Calculated properties

| Crystal | Case | Functional | Remark | Total electron ionization cross section at 200 eV [Å²] | Total electron ionization cross section at 500 eV [Å²] | Total electron ionization cross section at 1000 eV [Å²] |
|---|---|---|---|---|---|---|
| gaseous OsF6 | name: osmium hexafluoride | binary-encounter-Bethe (BEB) theory on G0W0 levels//ωB97X-D3(BJ) | not checked against measurements | 10.6 | 7.09 | 4.54 |
| gaseous CF3CF2CHF2 | name: 1,1,1,2,2,3,3-heptafluoropropane | binary-encounter-Bethe (BEB) theory on G0W0 levels//ωB97X-D3(BJ) | not checked against measurements | 11.7 | 7.87 | 5.04 |
| gaseous TaF2Cl3 | name: trichlorodifluorotantalum | binary-encounter-Bethe (BEB) theory on G0W0 levels//ωB97X-D3(BJ) | not checked against measurements | 12.6 | 7.64 | 4.69 |